DFT results

In$_2$ScTmTe$_4$ (P2/m)
functional: r²SCAN+rVV10
number of 5d electrons per thulium atom in filled states: 1.9
number of 3d electrons per scandium atom in filled states: 1.7
occupied Sc 3d band centre relative to E$_F$: -3.22 eV
number of 5s electrons per indium atom in filled states: 1.9
occupied In 5s band centre relative to E$_F$: -4.43 eV
number of 5p electrons per indium atom in filled states: 1.1

Ag$_5$PdMg$_4$ (C2/m)
functional: r2SCAN meta-GGA
wavelength of the reflectance dip: 500 nm
R at the reflectance dip: 59 %

Bi$_3$NaO$_4$Cl$_2$ (Amm2)
functional: r2SCAN meta-GGA
modulus of the oxygen nuclear quadrupole coupling e²Qq/h: 4.32 MHz
position of the highest-frequency peak in the oxygen NQR spectrum: 1.29 MHz

RhCeSe$_3$ (Pnma)
functional: r2SCAN meta-GGA
calculated electronic band gap: 0.39 eV

Ag$_6$TeF$_{12}$ (R-3)
functional: r2SCAN meta-GGA
number of 2p electrons per fluorine atom in filled states: 5.6
occupied F 2p band centre relative to E$_F$: -4.44 eV

MoCu$_2$Se$_4$ (I-42m)
functional: HSE06 hybrid DFT
calculated electronic band gap: 1.53 eV

TbNd$_2$Rb$_3$O$_6$ (C2/m)
functional: r2SCAN meta-GGA
average Bader charge of Rb: 0.80 e
average Bader charge of Nd: 2.11 e
average Bader charge of Tb: 2.12 e
average Bader charge of O: -1.46 e

Ti$_4$C$_2$PSe (P-6m2)
functional: r2SCAN meta-GGA
elastic shear modulus: 134 GPa
Young's modulus of elasticity: 324 GPa
Poisson ratio: 0.21
mass density: 5.20 g cm⁻³
bulk modulus of elasticity: 183 GPa
universal anisotropy: 0.12

Sr4BiSbO (I4mm)
functional: r²SCAN+rVV10
linear pressure coefficient of E$_g$: -46.7 meV/GPa
calculated change in band gap per unit volumetric strain: 1.91 eV
calculated direct-gap volume deformation potential a$_V$: 1.57 eV
bulk modulus of elasticity: 40.9 GPa

Co$_2$Fe (C2/m)
functional: r2SCAN meta-GGA
worst-axis resistivity scaling figure of merit ρ$_0$ × λ: 8.59 ×10⁻¹⁶ Ω m²
current spin polarization: 63 %

ZnAuCuPt (Pmmm)
functional: r2SCAN meta-GGA
remark: metallic, and in good metals electrons carry most of the heat
κ$_{el}$ at 300 K from the Wiedemann–Franz relation: 140 W/(m·K)
B/G: 2.78
v$_l$: 4.19 km/s
v$_t$: 2.07 km/s
mean sound velocity v$_m$: 2.32 km/s
T$_D$: 284 K
κ$_L$,min: 0.79 W/(m·K)

RuRhSe$_4$ (P2$_1$/c)
functional: r2SCAN meta-GGA
V/N: 18.1 Å^3/atom